Simulation summary

Calculations on the etch step (*Ge)GeCl3 + HCl(g) → *GeH + GeCl4(g) (HCl breaking the last Ge-Ge back bond; once the site has reacted with 2 HCl) on Ge(100) 2×1 with both atoms of every dimer bearing one Cl (1.28 nm² surface cell) with r2SCAN+rVV10 (remark: includes the strain of a crowded layer; its electronic state is in doubt; the saddle covers only a later part of the step; the saddle may be that of another motion) yield a Ge-Cl separation at the saddle point (bond formed in the reaction) of 3.10 Å, a Ge-H separation at the saddle point (bond formed in the reaction) of 2.37 Å, a Cl-H separation at the saddle point (bond broken in the reaction) of 1.32 Å, a Ge-Ge distance at the transition state, a bond that the reaction breaks of 6.60 Å and a lower bound on the imaginary frequency of the transition state of 16 cm-1.

Calculations on the etch step (*Ge)(*Si)(*SiCl)GeCl + Cl2(g) → (*Si)(*SiCl)GeCl2 + *GeCl (Cl2 breaking the Ge-Ge back bond) on Cl-covered Si₀.₅Ge₀.₅(100) surface (2×1, 1 Cl on each dimer atom) (at the Ge that starts bonded to Cl at 2.16, Si at 2.40, Si at 2.47 and Ge at 2.44 Å, whose 2.44 Å bond breaks, 1.22 nm² cell) with r2SCAN+rVV10 (remark: one random arrangement of the alloy) yield a Ge-Cl distance at the transition state (a bond that the reaction forms, shorter of two) of 2.76 Å, a Ge-Cl distance at the transition state (a bond that the reaction forms, longer of two) of 2.91 Å, a TS bond distance of the Cl–Cl bond cleaved in the reaction of 2.38 Å and a TS bond distance of the Ge–Ge bond cleaved in the reaction of 2.54 Å.